DFT results

With DFT (r2SCAN), we obtain for Ca diffusion by exchange with a vacancy in Mo2C (#60) (substituting for Mo, with an Mo vacancy partner, cell setting a < c < b, rich conditions bounded by the elemental phases or by spontaneous vacancy formation, other compounds neglected) (remark: this method missed its lab check; diffusion in real samples may be far faster) a diffusion activation energy at the equilibrium vacancy concentration under Mo-rich conditions of 4.89 eV and a diffusion activation energy at the equilibrium vacancy concentration under C-rich conditions of 4.64 eV.